Calculated properties

With r2SCAN+U, we obtain for zinc iron chromium oxide (Zn2FeCr3O8) (R-3m) an electron effective mass m* of 26.00 mₑ. Calculations on ClF2Pu (Cmcm) with r2SCAN+U yield a m(Pu) of 4.49 Bohr magnetons.